NbW3S4Se4 (space group Imm2), +3% uniaxial strain along [001] / HSE06+D3(BJ) / computed band gap: 0.00 eV